Simulation summary

We ran hybrid DFT (HSE06) on tetragonal AgPtTi in P4/nmm and found that its volume per atom is 16.2 Å^3/atom.
We ran DFT (r2SCAN) on hexagonal AlCuSe2 in P63/mmc (remark: without LO-TO splitting) and found that its highest Γ-point phonon frequency is 393 cm⁻¹.
When tetragonal ZnScBa in P4/mmm is calculated with DFT (PBEsol), the in-plane ρλ product is 12.05 10⁻¹⁶ Ω m², the ρλ figure of merit for c-axis transport is 21.66 10⁻¹⁶ Ω m², the polycrystalline Poisson's ratio ν (Hill average) is 0.242, the polycrystalline longitudinal elastic wave velocity v_l is 3.408 km s⁻¹, the transverse acoustic velocity v_T in polycrystalline form is 1.988 km s⁻¹ and the Debye temperature from elastic constants is 216.9 K.
We ran DFT (PBEsol) on SrCaSn2TeS3 in Pm and found that its E_f is -1.16 eV/atom.